First-principles data

At the LAK on r2SCAN geometries level, a Zn atom (bonded to 5 O; 3.57 Å from the defect) at an O vacancy holding one H (charge -1; as H on metal; the missing O was bonded to 2 In and 1 Zn; nearest metals In at 2.0 Å, In at 2.1 Å, Zn at 2.7 Å, Zn at 3.5 Å and In at 3.6 Å) in amorphous InGaZnO<sub>4</sub> with a low mass density of 5.53 g cm⁻³ (remark: such values missed their lab check; a learned potential made the glass; it may ionize in a larger cell; metals trap two of the electrons, and in HSE06 such forms are almost never as stable as charge +1) shows a zinc-67 quadrupolar coupling C_Q of -17.8 MHz.

At the r2SCAN level, a Zn atom (bonded to 4 O; 3.14 Å from the defect) at interstitial H (charge -1; as H on metal; nearest metals In at 1.8 Å, In at 2.0 Å, In at 2.9 Å, Zn at 3.0 Å and Zn at 3.0 Å) in amorphous In-Ga-Zn oxide (In:Ga:Zn = 1:1:2) (remark: such values missed their lab check; a learned potential made the glass; usually not the lowest form at this charge; includes a lasting rearrangement of the glass) shows a zinc-67 quadrupolar coupling C_Q of 29.9 MHz and a quadrupolar asymmetry of 0.76.